Computed values

crystal; symmetry; system; theory; Bader charge of Hf (one atom 2.8 Å from the defect's centre) [e]; Bader charge of Hf (one atom 3.1 Å from the defect's centre) [e]; Bader charge of O (one atom 3.2 Å from the defect's centre) [e]; Bader charge of O (one atom 3.3 Å from the defect's centre) [e]; Bader charge of O (one atom 3.5 Å from the defect's centre) [e]; Bader charge of O (one atom 3.6 Å from the defect's centre) [e]
monoclinic hafnium dioxide; P2_1/c; complex of barium replacing hafnium and interstitial copper, charge state -1; r²SCAN; 2.59; 2.56; -1.35; -1.30; -1.33; -1.30